Q: What does RPA@r2SCAN give for Ba4TeSeH4 (space group Cmmm, #65)?
A: The mixing energy relative to Ba2TeH2 and Ba2SeH2 in the I4/mmm structure is 9.866 meV per atom.